Relaxed structures from a DFT study of these cases:
- (cyclopentadienyl)tris(dimethylamido)hafnium adsorbed on Mo(110), with half a layer of O in threefold hollows (2×1)
- the reaction HfCp(NMe2)3 → Hf(C5H5)(NMe2)2* + NMe2* (HfCp(NMe2)3 = (cyclopentadienyl)tris(dimethylamido)hafnium) on Mo(110), with half a layer of O in threefold hollows (2×1)
- the reaction HfCp(NMe2)3 → C11H22HfN3* + H* (by C-H scission, on the surface's metal atoms; HfCp(NMe2)3 = (cyclopentadienyl)tris(dimethylamido)hafnium) on Mo(110), with half a layer of O in threefold hollows (2×1)
- the reaction HfCp(NMe2)3 → Hf(NMe2)3* + C5H5* (HfCp(NMe2)3 = (cyclopentadienyl)tris(dimethylamido)hafnium) on Mo(110), with half a layer of O in threefold hollows (2×1)

They can include metastable forms and reference structures, such as a clean host or a free molecule. Learned potentials proposed many of the starting structures, and made any amorphous part.

A slab (C11H23HfMo64N3O8), relaxed in r2SCAN+rVV10 with the first 32 atoms held:
110
Lattice="10.8912 0 0 -3.6304 10.2683 0 0 0 30" pbc="T T F"
Mo 0.908 1.284 6
Mo 3.63 1.284 6
Mo 6.353 1.284 6
Mo 9.076 1.284 6
Mo 0 3.851 6
Mo 2.723 3.851 6
Mo 5.446 3.851 6
Mo 8.168 3.851 6
Mo -0.908 6.418 6
Mo 1.815 6.418 6
Mo 4.538 6.418 6
Mo 7.261 6.418 6
Mo -1.815 8.985 6
Mo 0.908 8.985 6
Mo 3.63 8.985 6
Mo 6.353 8.985 6
Mo 0 0 8.223
Mo 2.723 0 8.223
Mo 5.446 0 8.223
Mo 8.168 0 8.223
Mo -0.908 2.567 8.223
Mo 1.815 2.567 8.223
Mo 4.538 2.567 8.223
Mo 7.261 2.567 8.223
Mo -1.815 5.134 8.223
Mo 0.908 5.134 8.223
Mo 3.63 5.134 8.223
Mo 6.353 5.134 8.223
Mo -2.723 7.701 8.223
Mo 0 7.701 8.223
Mo 2.723 7.701 8.223
Mo 5.446 7.701 8.223
Mo 3.612 1.301 10.443
Mo 9.05 1.3 10.423
Mo 2.728 3.835 10.426
Mo 1.805 6.432 10.409
Mo 0.893 9.005 10.415
Mo 6.333 8.996 10.418
Mo 0.898 1.29 10.476
Mo 6.331 1.318 10.497
Mo -0.008 3.862 10.476
Mo 5.441 3.852 10.486
Mo 8.132 3.886 10.459
Mo -0.908 6.426 10.479
Mo 4.553 6.413 10.474
Mo 7.245 6.428 10.456
Mo -1.82 8.991 10.47
Mo 3.62 8.993 10.479
Mo 5.336 0.093 12.605
Mo 10.758 0.057 12.614
Mo 9.852 2.641 12.616
Mo 0.964 5.095 12.648
Mo 3.535 5.184 12.568
Mo 2.629 7.797 12.605
Mo 8.069 7.802 12.612
Mo 1.799 2.516 12.674
Mo 7.276 2.554 12.699
Mo 9.025 5.214 12.668
Mo 0.052 7.691 12.659
Mo 5.452 7.669 12.679
Mo -0.917 10.234 12.664
Mo 4.549 10.239 12.685
Mo 4.35 2.589 12.831
Mo 6.479 5.181 12.907
O 1.256 0.883 13.799
O 6.798 0.911 13.822
O 0.391 3.483 13.796
O 4.848 6.04 13.802
O -0.364 6.09 13.788
O -1.387 8.592 13.805
O 4.038 8.618 13.819
O 5.909 3.436 13.983
H 3.219 0.367 15.015
H 8.811 4.391 15.004
H 4.99 0.594 15.136
N 3.838 2.394 15.228
H 2.914 5.355 15.155
H -1.922 6.162 15.178
N 6.984 5.458 15.252
H 7.335 7.558 15.316
C 4.021 0.957 15.48
C 8.411 5.285 15.507
H 2.15 3.664 15.585
H 5.649 7.078 15.628
H 1.8 1.949 15.685
C 6.686 6.798 15.784
C 2.553 2.71 15.901
H 3.273 6.923 15.86
Hf 5.485 3.863 16.002
C 3.114 5.862 16.102
H 6.665 0.93 16.363
H 3.94 0.718 16.547
H 8.437 2.886 16.482
H 8.65 5.173 16.573
H 2.2 5.781 16.71
N 4.256 5.3 16.803
H 6.897 6.836 16.863
C 6.584 1.799 16.998
H 2.7 2.74 16.991
C 7.517 2.85 17.043
H 4.386 7.139 17.817
C 5.53 2.119 17.887
C 7.04 3.825 17.963
C 4.408 6.062 18.033
H 4.658 1.524 18.099
H 7.529 4.75 18.227
C 5.824 3.352 18.495
H 5.351 5.858 18.535
H 3.587 5.858 18.736
H 5.201 3.85 19.219

A slab (C11H23HfMo64N3O8), relaxed in r2SCAN+rVV10 with the first 32 atoms held:
110
Lattice="10.8912 0 0 -3.6304 10.2683 0 0 0 30" pbc="T T F"
Mo 0.908 1.284 6
Mo 3.63 1.284 6
Mo 6.353 1.284 6
Mo 9.076 1.284 6
Mo 0 3.851 6
Mo 2.723 3.851 6
Mo 5.446 3.851 6
Mo 8.168 3.851 6
Mo -0.908 6.418 6
Mo 1.815 6.418 6
Mo 4.538 6.418 6
Mo 7.261 6.418 6
Mo -1.815 8.985 6
Mo 0.908 8.985 6
Mo 3.63 8.985 6
Mo 6.353 8.985 6
Mo 0 0 8.223
Mo 2.723 0 8.223
Mo 5.446 0 8.223
Mo 8.168 0 8.223
Mo -0.908 2.567 8.223
Mo 1.815 2.567 8.223
Mo 4.538 2.567 8.223
Mo 7.261 2.567 8.223
Mo -1.815 5.134 8.223
Mo 0.908 5.134 8.223
Mo 3.63 5.134 8.223
Mo 6.353 5.134 8.223
Mo -2.723 7.701 8.223
Mo 0 7.701 8.223
Mo 2.723 7.701 8.223
Mo 5.446 7.701 8.223
Mo 3.612 1.299 10.42
Mo 9.055 1.29 10.41
Mo 2.718 3.869 10.435
Mo 8.131 3.877 10.433
Mo 1.826 6.419 10.44
Mo 0.893 9.012 10.412
Mo 6.332 8.996 10.421
Mo 0.9 1.286 10.472
Mo 6.345 1.296 10.483
Mo -0.015 3.869 10.461
Mo 5.417 3.87 10.508
Mo -0.896 6.433 10.47
Mo 4.555 6.411 10.526
Mo 7.257 6.415 10.463
Mo -1.823 8.997 10.468
Mo 3.621 8.991 10.475
Mo 5.335 0.084 12.613
Mo 10.792 0.058 12.635
Mo 9.828 2.627 12.563
Mo 0.019 7.673 12.646
Mo 2.612 7.807 12.59
Mo 8.061 7.822 12.609
Mo 1.805 2.522 12.668
Mo 7.232 2.527 12.68
Mo 4.407 2.707 12.653
Mo 0.905 5.097 12.651
Mo 8.997 5.159 12.716
Mo 5.436 7.621 12.695
Mo 4.566 10.238 12.675
Mo -0.873 10.256 12.671
Mo 3.454 5.139 12.835
Mo 6.448 5.146 12.824
O 0.337 3.431 13.746
O 1.302 0.901 13.816
O 6.764 0.89 13.809
O -0.401 6.076 13.83
O -1.345 8.643 13.79
O 4.082 8.634 13.793
O 5.843 3.471 13.971
O 5.007 5.952 14.067
N 7.909 5.29 14.536
H 7.52 7.368 14.813
H 8.153 3.221 15.024
H 4.066 1.272 15.205
N 2.712 5.239 15.215
H 1.603 7.047 15.215
H 3.364 7.272 15.227
C 8.035 6.526 15.308
C 8.317 4.213 15.453
H -1.808 6.794 15.462
H 1.458 3.553 15.593
Hf 4.754 4.471 15.644
H 0.638 5.108 15.629
C 2.559 6.655 15.597
H 5.294 7.614 15.55
H -1.507 4.301 15.688
H 6.567 1.827 15.939
C 1.566 4.589 15.881
C 4.36 1.917 16.023
H 7.535 6.406 16.27
C 5.681 2.196 16.429
H 7.754 4.285 16.392
C 5.364 7.435 16.616
H 2.532 6.754 16.691
H 2.414 2.499 16.897
C 3.484 2.58 16.905
H 1.7 4.659 16.968
N 5.324 6.011 16.962
H 6.293 7.899 16.974
H 4.543 7.975 17.106
C 5.622 3.053 17.542
C 4.253 3.303 17.836
H 6.476 3.427 18.083
C 5.637 6.002 18.389
H 3.862 3.904 18.641
H 6.641 6.418 18.566
H 5.603 5.022 18.845
H 4.936 6.647 18.938

A slab (C11H23HfMo64N3O8), relaxed in r2SCAN+rVV10 with the first 32 atoms held:
110
Lattice="10.8912 0 0 -3.6304 10.2683 0 0 0 30" pbc="T T F"
Mo 0.908 1.284 6
Mo 3.63 1.284 6
Mo 6.353 1.284 6
Mo 9.076 1.284 6
Mo 0 3.851 6
Mo 2.723 3.851 6
Mo 5.446 3.851 6
Mo 8.168 3.851 6
Mo -0.908 6.418 6
Mo 1.815 6.418 6
Mo 4.538 6.418 6
Mo 7.261 6.418 6
Mo -1.815 8.985 6
Mo 0.908 8.985 6
Mo 3.63 8.985 6
Mo 6.353 8.985 6
Mo 0 0 8.223
Mo 2.723 0 8.223
Mo 5.446 0 8.223
Mo 8.168 0 8.223
Mo -0.908 2.567 8.223
Mo 1.815 2.567 8.223
Mo 4.538 2.567 8.223
Mo 7.261 2.567 8.223
Mo -1.815 5.134 8.223
Mo 0.908 5.134 8.223
Mo 3.63 5.134 8.223
Mo 6.353 5.134 8.223
Mo -2.723 7.701 8.223
Mo 0 7.701 8.223
Mo 2.723 7.701 8.223
Mo 5.446 7.701 8.223
Mo 3.609 1.293 10.416
Mo 9.055 1.291 10.423
Mo 2.705 3.88 10.441
Mo 8.149 3.868 10.435
Mo 1.799 6.423 10.437
Mo 7.259 6.419 10.449
Mo 0.892 9.01 10.416
Mo 6.336 9.007 10.416
Mo 0.907 1.293 10.479
Mo 6.352 1.293 10.482
Mo -0.023 3.869 10.485
Mo 5.429 3.865 10.484
Mo -0.899 6.419 10.495
Mo 4.559 6.423 10.489
Mo -1.822 8.993 10.472
Mo 3.623 8.993 10.475
Mo 5.337 0.086 12.63
Mo 10.79 0.056 12.641
Mo 4.418 2.634 12.585
Mo 9.851 2.646 12.602
Mo 2.626 7.809 12.588
Mo 8.065 7.831 12.593
Mo 1.817 2.526 12.68
Mo 7.252 2.518 12.683
Mo 6.448 5.125 12.743
Mo 3.49 5.219 12.674
Mo 8.961 5.157 12.741
Mo 0.019 7.671 12.671
Mo 5.452 7.656 12.675
Mo 4.565 10.23 12.694
Mo -0.879 10.251 12.681
Mo 0.942 5.119 12.755
O 1.301 0.899 13.814
O 6.773 0.89 13.821
O 0.375 3.422 13.809
O -0.491 6.087 13.845
O -1.367 8.634 13.799
O 4.055 8.598 13.816
O 5.818 3.436 13.917
O 5.071 6.009 13.962
H 3.638 3.3 14.845
H 3.146 6.213 14.819
N 7.678 5.24 14.901
C 2.547 5.313 14.981
H 7.428 7.348 15.055
H 8.239 3.21 15.284
H -1.302 4.371 15.371
C 3.159 4.053 15.485
C 7.998 6.541 15.533
H -1.83 6.774 15.452
C 8.524 4.223 15.581
Hf 5.51 4.728 15.724
H 5.151 1.667 15.755
H 5.464 7.899 15.807
C 1.442 5.556 15.856
H 0.89 6.485 15.876
C 2.298 3.559 16.481
H 7.72 6.536 16.595
H 6.591 1.218 16.658
C 5.656 1.794 16.714
H 8.398 4.301 16.668
C 1.284 4.492 16.732
C 5.105 7.655 16.806
H 2.381 2.575 16.923
H 4.092 8.073 16.891
N 5.904 3.195 17.002
N 5.095 6.223 17.038
H 5.029 1.339 17.495
H 0.517 4.403 17.489
H 5.74 8.174 17.539
H 7.495 2.795 18.329
C 6.54 3.342 18.295
C 4.468 5.936 18.321
H 3.456 6.363 18.356
H 6.749 4.392 18.516
H 4.376 4.862 18.484
H 5.91 2.945 19.104
H 5.041 6.37 19.153

A slab (C11H23HfMo64N3O8), relaxed in r2SCAN+rVV10 with the first 32 atoms held:
110
Lattice="10.8912 0 0 -3.6304 10.2683 0 0 0 30" pbc="T T F"
Mo 0.908 1.284 6
Mo 3.63 1.284 6
Mo 6.353 1.284 6
Mo 9.076 1.284 6
Mo 0 3.851 6
Mo 2.723 3.851 6
Mo 5.446 3.851 6
Mo 8.168 3.851 6
Mo -0.908 6.418 6
Mo 1.815 6.418 6
Mo 4.538 6.418 6
Mo 7.261 6.418 6
Mo -1.815 8.985 6
Mo 0.908 8.985 6
Mo 3.63 8.985 6
Mo 6.353 8.985 6
Mo 0 0 8.223
Mo 2.723 0 8.223
Mo 5.446 0 8.223
Mo 8.168 0 8.223
Mo -0.908 2.567 8.223
Mo 1.815 2.567 8.223
Mo 4.538 2.567 8.223
Mo 7.261 2.567 8.223
Mo -1.815 5.134 8.223
Mo 0.908 5.134 8.223
Mo 3.63 5.134 8.223
Mo 6.353 5.134 8.223
Mo -2.723 7.701 8.223
Mo 0 7.701 8.223
Mo 2.723 7.701 8.223
Mo 5.446 7.701 8.223
Mo 3.612 1.298 10.419
Mo 9.056 1.29 10.411
Mo 2.718 3.868 10.434
Mo 8.132 3.878 10.434
Mo 1.825 6.419 10.44
Mo 0.893 9.012 10.412
Mo 6.332 8.997 10.42
Mo 0.901 1.286 10.473
Mo 6.346 1.296 10.482
Mo -0.015 3.868 10.461
Mo 5.417 3.87 10.507
Mo -0.895 6.432 10.471
Mo 4.556 6.412 10.526
Mo 7.257 6.414 10.464
Mo -1.823 8.997 10.469
Mo 3.621 8.99 10.475
Mo 5.336 0.083 12.611
Mo 10.793 0.056 12.635
Mo 9.829 2.63 12.563
Mo 0.018 7.674 12.646
Mo 2.613 7.808 12.592
Mo 8.061 7.824 12.608
Mo 1.805 2.521 12.668
Mo 7.232 2.526 12.678
Mo 4.407 2.705 12.651
Mo 0.907 5.098 12.655
Mo 8.999 5.158 12.719
Mo 5.436 7.62 12.695
Mo 4.567 10.239 12.675
Mo -0.873 10.256 12.671
Mo 3.454 5.139 12.823
Mo 6.449 5.147 12.825
O 0.341 3.431 13.749
O 1.301 0.901 13.816
O 6.763 0.89 13.809
O -0.402 6.077 13.832
O -1.347 8.641 13.79
O 4.085 8.636 13.793
O 5.844 3.471 13.966
O 5.004 5.946 14.066
N 7.908 5.283 14.538
H 7.527 7.36 14.829
H 8.166 3.212 15.007
H 4.205 1.237 15.117
N 2.687 5.247 15.202
H 1.615 7.076 15.179
H 3.381 7.265 15.214
C 8.033 6.513 15.321
C 8.306 4.2 15.453
H -1.81 6.775 15.482
H 1.398 3.59 15.597
Hf 4.724 4.459 15.629
C 2.558 6.667 15.575
H 5.354 7.59 15.553
H 9.367 4.298 15.715
H 0.624 5.164 15.677
C 1.544 4.617 15.896
C 4.413 1.882 15.962
H 6.622 1.889 16.029
H 7.529 6.386 16.281
H 7.719 4.253 16.38
C 5.689 2.215 16.458
C 5.361 7.413 16.621
H 2.386 2.377 16.68
H 2.518 6.772 16.668
C 3.448 2.503 16.776
H 1.713 4.668 16.979
N 5.255 5.993 16.968
H 6.283 7.849 17.03
H 4.531 7.979 17.064
C 5.515 3.057 17.571
C 4.119 3.251 17.764
H 6.312 3.463 18.173
C 5.473 5.981 18.413
H 3.647 3.826 18.546
H 6.501 6.293 18.657
H 5.298 5.022 18.88
H 4.808 6.709 18.9

A slab (C11H23HfMo64N3O8), relaxed in r2SCAN+rVV10 with the first 32 atoms held:
110
Lattice="10.8912 0 0 -3.6304 10.2683 0 0 0 30" pbc="T T F"
Mo 0.908 1.284 6
Mo 3.63 1.284 6
Mo 6.353 1.284 6
Mo 9.076 1.284 6
Mo 0 3.851 6
Mo 2.723 3.851 6
Mo 5.446 3.851 6
Mo 8.168 3.851 6
Mo -0.908 6.418 6
Mo 1.815 6.418 6
Mo 4.538 6.418 6
Mo 7.261 6.418 6
Mo -1.815 8.985 6
Mo 0.908 8.985 6
Mo 3.63 8.985 6
Mo 6.353 8.985 6
Mo 0 0 8.223
Mo 2.723 0 8.223
Mo 5.446 0 8.223
Mo 8.168 0 8.223
Mo -0.908 2.567 8.223
Mo 1.815 2.567 8.223
Mo 4.538 2.567 8.223
Mo 7.261 2.567 8.223
Mo -1.815 5.134 8.223
Mo 0.908 5.134 8.223
Mo 3.63 5.134 8.223
Mo 6.353 5.134 8.223
Mo -2.723 7.701 8.223
Mo 0 7.701 8.223
Mo 2.723 7.701 8.223
Mo 5.446 7.701 8.223
Mo 3.613 1.299 10.431
Mo 9.058 1.299 10.428
Mo 2.706 3.863 10.431
Mo 8.152 3.865 10.429
Mo 1.794 6.434 10.425
Mo 7.245 6.436 10.429
Mo 0.889 8.999 10.429
Mo 6.335 9.001 10.432
Mo 0.902 1.292 10.485
Mo 6.344 1.295 10.486
Mo -0.006 3.861 10.486
Mo 5.444 3.858 10.481
Mo -0.914 6.427 10.487
Mo 4.532 6.426 10.48
Mo -1.818 8.992 10.486
Mo 3.626 8.992 10.485
Mo 5.336 0.077 12.631
Mo 10.778 0.087 12.627
Mo 9.871 2.649 12.637
Mo 3.511 5.222 12.614
Mo 8.967 5.208 12.638
Mo 2.608 7.783 12.63
Mo 8.054 7.779 12.638
Mo 1.825 2.537 12.695
Mo 7.281 2.534 12.69
Mo 4.422 2.629 12.654
Mo 0.923 5.103 12.694
Mo 6.361 5.1 12.678
Mo 0.02 7.667 12.7
Mo 5.462 7.672 12.7
Mo -0.894 10.231 12.696
Mo 4.558 10.24 12.696
O 1.31 0.906 13.82
O 6.759 0.909 13.82
O 0.404 3.479 13.826
O 5.863 3.484 13.812
O -0.501 6.045 13.825
O 4.933 6.03 13.815
O -1.409 8.611 13.822
O 4.029 8.616 13.819
H 3.502 2.721 14.788
H 6.884 7.574 14.9
H 7.785 5.226 14.968
H 2.245 5.887 15.665
H 5.73 1.901 15.784
C 3.274 2.92 15.895
H 2.463 3.648 15.886
H 3.909 7.947 15.918
C 6.882 7.486 16.03
C 7.644 5.254 16.08
H 2.891 1.95 16.245
H 7.891 7.802 16.329
H 7.438 4.225 16.388
N 6.579 6.155 16.44
H 6.15 8.211 16.384
H 8.615 5.566 16.491
N 4.421 3.359 16.601
C 2.705 6.212 16.589
C 3.581 7.31 16.725
C 5.363 2.253 16.755
H 4.879 1.403 17.257
Hf 4.942 5.241 17.331
H 6.22 2.554 17.36
C 2.53 5.625 17.867
H 1.924 4.759 18.092
C 3.953 7.403 18.087
H 4.631 8.129 18.513
C 3.298 6.366 18.797
N 5.913 4.604 19.002
H 7.547 5.917 18.952
H 4.401 3.201 19.415
C 7.069 5.207 19.629
C 5.275 3.653 19.891
H 7.811 4.444 19.906
H 3.385 6.166 19.854
H 5.963 2.838 20.161
H 6.802 5.743 20.553
H 4.947 4.125 20.83

A slab (C11H23HfMo64N3O8), relaxed in r2SCAN+rVV10 with the first 32 atoms held:
110
Lattice="10.8912 0 0 -3.6304 10.2683 0 0 0 30" pbc="T T F"
Mo 0.908 1.284 6
Mo 3.63 1.284 6
Mo 6.353 1.284 6
Mo 9.076 1.284 6
Mo 0 3.851 6
Mo 2.723 3.851 6
Mo 5.446 3.851 6
Mo 8.168 3.851 6
Mo -0.908 6.418 6
Mo 1.815 6.418 6
Mo 4.538 6.418 6
Mo 7.261 6.418 6
Mo -1.815 8.985 6
Mo 0.908 8.985 6
Mo 3.63 8.985 6
Mo 6.353 8.985 6
Mo 0 0 8.223
Mo 2.723 0 8.223
Mo 5.446 0 8.223
Mo 8.168 0 8.223
Mo -0.908 2.567 8.223
Mo 1.815 2.567 8.223
Mo 4.538 2.567 8.223
Mo 7.261 2.567 8.223
Mo -1.815 5.134 8.223
Mo 0.908 5.134 8.223
Mo 3.63 5.134 8.223
Mo 6.353 5.134 8.223
Mo -2.723 7.701 8.223
Mo 0 7.701 8.223
Mo 2.723 7.701 8.223
Mo 5.446 7.701 8.223
Mo 3.613 1.298 10.43
Mo 9.058 1.299 10.428
Mo 2.706 3.863 10.431
Mo 8.152 3.865 10.429
Mo 1.794 6.434 10.425
Mo 7.244 6.436 10.429
Mo 0.889 8.999 10.429
Mo 6.335 9.001 10.432
Mo 0.903 1.292 10.484
Mo 6.344 1.295 10.486
Mo -0.007 3.861 10.486
Mo 5.443 3.858 10.481
Mo -0.914 6.427 10.486
Mo 4.532 6.426 10.48
Mo -1.819 8.992 10.486
Mo 3.626 8.992 10.485
Mo 5.336 0.078 12.63
Mo 10.779 0.088 12.626
Mo 9.87 2.649 12.638
Mo 3.511 5.222 12.613
Mo 8.967 5.208 12.638
Mo 2.608 7.782 12.629
Mo 8.054 7.779 12.638
Mo 1.824 2.537 12.692
Mo 7.28 2.533 12.69
Mo 4.422 2.627 12.656
Mo 0.923 5.102 12.695
Mo 6.362 5.1 12.679
Mo 0.02 7.666 12.701
Mo 5.462 7.671 12.702
Mo -0.894 10.23 12.695
Mo 4.558 10.239 12.697
O 1.312 0.907 13.819
O 6.759 0.908 13.82
O 0.405 3.478 13.826
O 5.864 3.485 13.813
O -0.502 6.045 13.825
O 4.933 6.029 13.814
O -1.411 8.61 13.821
O 4.029 8.614 13.82
H 3.564 2.635 14.804
H 6.854 7.579 14.938
H 7.768 5.243 14.964
H 2.234 5.784 15.637
H 5.802 1.878 15.816
C 3.32 2.837 15.904
H 2.494 3.546 15.883
H 3.858 7.878 15.9
C 7.619 5.242 16.075
C 6.846 7.471 16.064
H 2.956 1.861 16.257
H 7.413 4.204 16.353
N 6.549 6.13 16.45
H 7.852 7.786 16.373
H 6.11 8.183 16.434
H 8.586 5.545 16.501
N 4.45 3.305 16.619
C 2.678 6.123 16.565
C 3.531 7.237 16.705
C 5.418 2.222 16.784
H 4.95 1.361 17.283
Hf 4.926 5.199 17.343
H 6.261 2.544 17.396
C 2.499 5.538 17.844
H 1.908 4.661 18.066
C 3.884 7.346 18.071
H 4.54 8.089 18.503
C 3.241 6.299 18.778
N 5.899 4.599 19.028
H 7.496 5.955 18.977
H 4.424 3.156 19.441
C 7.03 5.244 19.66
H 3.318 6.106 19.838
C 5.278 3.641 19.921
H 7.789 4.506 19.959
H 5.987 2.851 20.21
H 6.735 5.787 20.572
H 4.924 4.113 20.851

A slab (C11H23HfMo64N3O8), relaxed in r2SCAN+rVV10 with the first 32 atoms held:
110
Lattice="10.8912 0 0 -3.6304 10.2683 0 0 0 30" pbc="T T F"
Mo 0.908 1.284 6
Mo 3.63 1.284 6
Mo 6.353 1.284 6
Mo 9.076 1.284 6
Mo 0 3.851 6
Mo 2.723 3.851 6
Mo 5.446 3.851 6
Mo 8.168 3.851 6
Mo -0.908 6.418 6
Mo 1.815 6.418 6
Mo 4.538 6.418 6
Mo 7.261 6.418 6
Mo -1.815 8.985 6
Mo 0.908 8.985 6
Mo 3.63 8.985 6
Mo 6.353 8.985 6
Mo 0 0 8.223
Mo 2.723 0 8.223
Mo 5.446 0 8.223
Mo 8.168 0 8.223
Mo -0.908 2.567 8.223
Mo 1.815 2.567 8.223
Mo 4.538 2.567 8.223
Mo 7.261 2.567 8.223
Mo -1.815 5.134 8.223
Mo 0.908 5.134 8.223
Mo 3.63 5.134 8.223
Mo 6.353 5.134 8.223
Mo -2.723 7.701 8.223
Mo 0 7.701 8.223
Mo 2.723 7.701 8.223
Mo 5.446 7.701 8.223
Mo 3.607 1.297 10.419
Mo 9.063 1.301 10.43
Mo 2.706 3.865 10.425
Mo 1.811 6.431 10.429
Mo 0.892 9.012 10.412
Mo 6.336 8.999 10.414
Mo 0.899 1.29 10.485
Mo 6.35 1.291 10.476
Mo -0.011 3.872 10.484
Mo 5.426 3.855 10.48
Mo 8.137 3.875 10.45
Mo -0.898 6.428 10.484
Mo 4.543 6.413 10.499
Mo 7.255 6.409 10.465
Mo -1.822 8.995 10.463
Mo 3.63 8.996 10.48
Mo 5.343 0.079 12.611
Mo 10.786 0.05 12.644
Mo 4.423 2.681 12.607
Mo 9.877 2.659 12.618
Mo 0.013 7.651 12.646
Mo 2.598 7.804 12.602
Mo 8.054 7.821 12.605
Mo 1.836 2.531 12.689
Mo 7.242 2.512 12.676
Mo 0.93 5.1 12.685
Mo 8.985 5.138 12.75
Mo 3.537 5.232 12.655
Mo 5.466 7.678 12.664
Mo -0.882 10.247 12.672
Mo 4.542 10.213 12.686
Mo 6.403 5.124 12.841
O 1.299 0.902 13.809
O 6.768 0.88 13.819
O 5.818 3.4 13.846
O 0.42 3.47 13.823
O -1.349 8.628 13.794
O -0.413 6.059 13.853
O 4.908 6.131 13.954
O 4.119 8.529 13.974
N 7.829 5.237 14.526
H 7.488 7.325 14.773
H 1.16 8.58 14.855
H 8.1 3.159 14.968
H 6.04 9.659 15.027
H 3.008 4.714 15.226
C 7.869 6.453 15.331
C 8.054 4.131 15.469
H -2.002 6.676 15.661
Hf 4.062 7.285 15.791
C 1.655 8.265 15.766
H 4.063 3.451 15.865
H 9.01 4.277 15.986
H 1.038 6.135 15.957
C 3.558 4.393 16.128
H 7.394 9.364 16.126
C 6.302 9.484 16.076
H 7.242 4.092 16.2
H 7.197 6.363 16.188
C 1.578 6.98 16.358
H 2.683 10.133 16.384
H 9.676 0.131 16.632
N 4.498 5.396 16.57
N 5.611 8.327 16.605
C 2.421 9.106 16.596
H 2.781 4.165 16.88
H 5.53 3.881 17.594
C 2.288 7.04 17.58
C 5.199 4.92 17.736
C 2.799 8.35 17.728
H 6.085 5.517 17.95
C 5.954 8.183 18.009
H 7.016 7.921 18.131
H 2.418 6.225 18.277
H 5.363 7.409 18.496
H 4.567 4.919 18.645
H 3.386 8.711 18.558
H 5.788 9.125 18.555

A slab (C11H23HfMo64N3O8), relaxed in r2SCAN+rVV10 with the first 32 atoms held:
110
Lattice="10.8912 0 0 -3.6304 10.2683 0 0 0 30" pbc="T T F"
Mo 0.908 1.284 6
Mo 3.63 1.284 6
Mo 6.353 1.284 6
Mo 9.076 1.284 6
Mo 0 3.851 6
Mo 2.723 3.851 6
Mo 5.446 3.851 6
Mo 8.168 3.851 6
Mo -0.908 6.418 6
Mo 1.815 6.418 6
Mo 4.538 6.418 6
Mo 7.261 6.418 6
Mo -1.815 8.985 6
Mo 0.908 8.985 6
Mo 3.63 8.985 6
Mo 6.353 8.985 6
Mo 0 0 8.223
Mo 2.723 0 8.223
Mo 5.446 0 8.223
Mo 8.168 0 8.223
Mo -0.908 2.567 8.223
Mo 1.815 2.567 8.223
Mo 4.538 2.567 8.223
Mo 7.261 2.567 8.223
Mo -1.815 5.134 8.223
Mo 0.908 5.134 8.223
Mo 3.63 5.134 8.223
Mo 6.353 5.134 8.223
Mo -2.723 7.701 8.223
Mo 0 7.701 8.223
Mo 2.723 7.701 8.223
Mo 5.446 7.701 8.223
Mo 9.048 1.287 10.408
Mo 8.162 3.878 10.428
Mo 1.807 6.431 10.434
Mo 7.282 6.433 10.42
Mo 0.895 9.016 10.424
Mo 6.335 8.999 10.412
Mo 0.888 1.276 10.462
Mo 3.605 1.304 10.463
Mo 6.331 1.308 10.496
Mo -0.011 3.867 10.48
Mo 2.709 3.853 10.467
Mo 5.416 3.851 10.464
Mo -0.897 6.423 10.494
Mo 4.533 6.439 10.453
Mo -1.814 8.998 10.476
Mo 3.622 8.993 10.478
Mo 6.324 5.079 12.534
Mo 10.773 0.082 12.6
Mo 9.835 2.636 12.566
Mo 3.478 5.224 12.643
Mo 2.635 7.797 12.61
Mo 8.078 7.758 12.618
Mo 5.335 0.09 12.657
Mo 7.252 2.547 12.673
Mo 4.429 2.616 12.743
Mo 0.917 5.117 12.713
Mo 0.035 7.678 12.671
Mo 5.483 7.688 12.662
Mo -0.906 10.227 12.698
Mo 4.545 10.239 12.682
Mo 1.837 2.533 12.753
Mo 8.904 5.17 12.918
O 1.252 0.823 13.823
O 6.77 0.916 13.837
O 0.321 3.442 13.764
O -1.398 8.591 13.817
O 4.063 8.603 13.811
O 5.992 3.586 13.945
O 5.11 6.027 13.89
O -0.381 6.128 13.863
C 3.091 3.195 14.826
H 4.143 2.868 14.881
H 3.533 5.423 14.894
C 2.799 4.629 14.975
H 8.083 2.662 15.2
N 8.506 4.755 15.177
Hf 6.467 5.408 15.424
H 9.779 3.087 15.52
C 8.74 3.386 15.684
C 2.213 2.538 15.76
H -1.727 6.698 15.752
H 2.169 1.471 15.91
C 1.78 4.761 15.927
H 6.681 9.325 15.87
H 5.939 2.34 15.971
H -2.734 8.374 15.989
C -1.709 5.674 16.118
H 4.531 8.321 16.063
H -0.664 5.391 16.232
N 6.371 7.275 16.238
H 1.376 5.709 16.254
C 1.431 3.485 16.402
C 7.154 8.481 16.398
H 4.369 6.625 16.542
C 4.992 7.523 16.654
H 8.53 3.345 16.761
C 5.713 2.764 16.949
N 5.861 4.212 16.959
H 0.671 3.271 17.141
H 8.707 5.622 17.111
H 4.691 2.472 17.229
H 7.234 8.764 17.458
H 6.394 2.301 17.679
H 4.947 7.798 17.718
C 5.553 4.71 18.292
H 5.764 5.775 18.376
H 4.497 4.542 18.549
H 6.158 4.189 19.046
